DFT results

Compound & Case & Theory & Remark & Result \\
\hline
perovskite BaTiO3 with 3 Sn for Ti in 8 formula units & one quasi-random cell, stress-free, space group Cm & HSE06 on r²SCAN+rVV10 geometries & not checked against measurements & theoretical band gap 4.21 eV \\
Ga-substituted rutile TiO₂ (8-f.u. supercell, 2 Ga_Ti, 1 oxygen vacancy) & lowest-energy arrangement considered, (101) film with in-plane lattice parameters fixed to those of IrO₂, SG P1 & HSE06 on r²SCAN+rVV10 geometries & not checked against measurements; for one orientation of the dopants & theoretical band gap 3.72 eV \\
w-GaN:In with In at 33.3% of cation sites & (0001) film, biaxial strain ε = -1%, one quasi-random cation arrangement in a Ga₃₂In₁₆N₄₈ cell & HSE06 on r²SCAN+rVV10 geometries & this method missed its lab check & theoretical band gap (counting any defect levels) 2.14 eV \\
zinc blende Al₀.₆₇Sc₀.₃₃N doped with 16.7% Ga on the cation sites & fully relaxed, single Al₂₄Sc₁₆Ga₈N₄₈ SQS & HSE06 on r²SCAN+rVV10 geometries & this method missed its lab check & theoretical band gap (counting any defect levels) 4.09 eV \\
polar orthorhombic (Pca21) ZrO2 with Ti on 6.25% of the cation sites & clamped to the polar phase's (111) plane at +2% biaxial strain, in its own lowest orientation, one quasi-random Zr30Ti2O64 cell & DFT-r2SCAN & not checked against measurements & theoretical band gap (counting any defect levels) 3.50 eV \\
P42/nmc tetragonal modification of ZrO₂ & polar-phase (101) in-plane lattice, ε_∥ = +2%, this phase in its lowest-energy epitaxial orientation & HSE06 on r²SCAN+rVV10 geometries & not checked against measurements & theoretical band gap 5.60 eV \\
Pca2₁ Hf₀.₅Zr₀.₅O₂ with 6.25% Al on cation sites, compensated by vacancies on 1.56% of O sites & film orientation (111), biaxial strain -2%, one Hf₁₅Zr₁₅Al₂O₆₃ SQS, switching path: uniform, via Pbcm, oxygen through the cation planes & HSE06 on r²SCAN+rVV10 geometries & the polar phase is strongly distorted & theoretical band gap (at the transition state) 4.97 eV \\
Be and Ge co-doped wurtzite AlN (12.5% and 12.5% of cation sites, respectively) & fully relaxed, single Al₃₆Be₆Ge₆N₄₈ SQS & DFT-HSE06 & this method missed its lab check & theoretical band gap (counting any defect levels) 4.32 eV \\
w-AlN:Lu with Lu at 8.33% of cation sites & (0001) film, biaxial strain ε = -2%, one quasi-random cation arrangement in an Al₄₄Lu₄N₄₈ cell & DFT-PBEsol & the same calculation in HSE06 missed its lab check & theoretical band gap (counting any defect levels) 3.87 eV \\
O-deficient, Ga-doped monoclinic ZrO₂ (P21/c), 6.25% of cation sites holding Ga and 1.56% of O sites empty for charge neutrality & epitaxial constraint: polar phase (001), biaxial strain -3%, orientation of lowest energy for this phase, 1 SQS, Zr₃₀Ga₂O₆₃ & HSE06 on r²SCAN+rVV10 geometries & not checked against measurements & theoretical band gap (counting any defect levels) 5.14 eV \\
vacancy-compensated ZrO₂:Y (space group P42/nmc, 12.5 at.% Y on a cation basis, 3.12% of O sites empty, dopants successively filling neighboring cation planes ⊥ b of the polar phase) & Zr₂₈Y₄O₆₂ supercell, cell shape and volume relaxed to zero stress & DFT-HSE06 & not checked against measurements; the tetragonal cell is distorted, and is tetragonal only on average & theoretical band gap (counting any defect levels) 5.53 eV \\
non-polar orthorhombic (Pbcn) Hf0.5Zr0.5O2 with Gd on 3.12% of the cation sites and F on 1.56% of the anion sites & stress-free, one quasi-random Zr16Hf15GdO63F cell & HSE06 on r²SCAN+rVV10 geometries & not checked against measurements; 4f levels left out & theoretical band gap (counting any defect levels) 6.21 eV \\